Simulation summary

When thermal ALD of Mo on Mo(110) using MoO2Cl2 and N2H4 (doses: 10 Pa for 2 s then 100 Pa for 10 s, with 5 s purges) is calculated with a mean-field microkinetic model on RPBE//rev-vdW-DF2 (worse than guessing on published processes) (remark: this model missed its lab check; saturation is unsure, as dense layers rebuild the surface; no growth of Mo; that may be false, as this functional puts deposition too far uphill), the net Mo growth per cycle (200 °C) is 0.00 atoms/nm², the net Mo growth per cycle (300 °C) is 0.00 atoms/nm² and the net Mo growth per cycle (400 °C) is 0.00 atoms/nm². When thermal ALD of MoSi2 on Si-terminated tetragonal MoSi2(112) from Mo(N(CH3)2)4, then SiCl4, then H2 (doses: 10 Pa for 2 s then 100 Pa for 10 s then 100 Pa for 10 s, with 5 s purges) is calculated with a mean-field microkinetic model on rev-vdW-DF2 (worse than guessing on published processes) (remark: this model missed its lab check; growth from the precursor alone may be false; the model has no sink for the precursor's carbon, so any that stays limits growth; no growth of MoSi2, with solid Si3N4 favoured; that may be false, as this functional puts deposition too far uphill), the net Mo growth per cycle (100 °C) is 0.00 atoms/nm² and the net Si growth per cycle (100 °C) is 0.00 atoms/nm². When thermal ALD of Mo3Si on Si-terminated Mo3Si(110) from MoO2Cl2, then SiH3N(CH3)2 (doses: 10 Pa for 2 s then 100 Pa for 10 s, with 5 s purges) is calculated with a mean-field microkinetic model on optB88-vdW//rev-vdW-DF2 (worse than guessing on published processes) (remark: this model missed its lab check; some by-products' volatility is assumed; saturation is unsure, as dense layers rebuild the surface; no growth of Mo3Si, with solid SiO2 favoured; that may be false, as this functional puts deposition too far uphill), the net Mo growth per cycle (200 °C) is 0.00 atoms/nm², the net Si growth per cycle (200 °C) is 0.00 atoms/nm², the net Mo growth per cycle (300 °C) is 0.00 atoms/nm², the net Si growth per cycle (300 °C) is 0.00 atoms/nm², the net Mo growth per cycle (400 °C) is 0.00 atoms/nm² and the net Si growth per cycle (400 °C) is 0.00 atoms/nm².